First-principles data

formula & symmetry & theory & result \\
\hline
NiCoMn6 & P4/mmm, tetragonal & DFT (r2SCAN) & interband part of Im ε(ω) at a photon energy of 0.5 eV 22; interband part of Im ε(ω) at a photon energy of 0.75 eV 17; interband part of Im ε(ω) at a photon energy of 1 eV 23; interband part of Im ε(ω) at a photon energy of 1.25 eV 32; interband part of Im ε(ω) at a photon energy of 1.5 eV 42; interband part of Im ε(ω) at a photon energy of 2 eV 36 \\
Pd3Sr2AsP2 & Immm, orthorhombic & DFT (r2SCAN) & interband part of Im ε(ω) at a photon energy of 0.5 eV 31; interband part of Im ε(ω) at a photon energy of 0.75 eV 29; interband part of Im ε(ω) at a photon energy of 1 eV 19; interband part of Im ε(ω) at a photon energy of 1.25 eV 14; interband part of Im ε(ω) at a photon energy of 1.5 eV 14; interband part of Im ε(ω) at a photon energy of 2 eV 9.6 \\
LaAg2Zn4 & I4/mmm & DFT (r2SCAN) & interband part of Im ε(ω) at a photon energy of 3 eV 9.4; interband part of Im ε(ω) at a photon energy of 5 eV 5.3 \\
AgCuBaAs2 & I-4m2, tetragonal & DFT (r2SCAN) & interband part of Im ε(ω) at a photon energy of 3 eV 8.1; interband part of Im ε(ω) at a photon energy of 5 eV 7.3 \\
Mg5LaGe2 & Immm, orthorhombic & DFT (r2SCAN) & interband part of Im ε(ω) at a photon energy of 3 eV 17; interband part of Im ε(ω) at a photon energy of 5 eV 5.0 \\
ZnPtY & P-62m, hexagonal & DFT (r2SCAN) & interband part of Im ε(ω) at a photon energy of 3 eV 10; interband part of Im ε(ω) at a photon energy of 5 eV 5.9 \\
Au4Mg7Ca3 & C2/m, monoclinic & DFT (r2SCAN) & interband part of Im ε(ω) at a photon energy of 3 eV 4.2; interband part of Im ε(ω) at a photon energy of 5 eV 3.8 \\
Zn8RuSc3 & R3m, rhombohedral & DFT (r2SCAN) & interband part of Im ε(ω) at a photon energy of 0.5 eV 65; interband part of Im ε(ω) at a photon energy of 0.75 eV 56; interband part of Im ε(ω) at a photon energy of 1 eV 38; interband part of Im ε(ω) at a photon energy of 1.25 eV 36; interband part of Im ε(ω) at a photon energy of 1.5 eV 26; interband part of Im ε(ω) at a photon energy of 2 eV 20 \\